Simulation summary

The (100) surface of Ta6VFe (I4/mmm) (8.9 Å film) was studied in GAM, where its work function φ equals 4.5 eV.
Within SCAN+rVV10, rhombohedral Sn₂Ag₄Se₅ (101̄1) (R3̄m, #166) (thickness t = 7.2 Å) (remark: doubtful: it includes the strain energy of another functional's geometry) is found to have an E_surf of 0.2 J m-2.